Calculated properties

crystal, space group, system, theory, result
Cu2ZnSnSe3Te, "Cm, monoclinic", "substitutional gold impurity at the zinc site, sublattice concentration 1/4", GGA-PBEsol, substitutional energy 1.23 eV
Ag2GeS2Te, "Imm2, orthorhombic", "(100) facet, 6.2 Å thick layer", optB88-vdW, VBM depth below vacuum 5.44 eV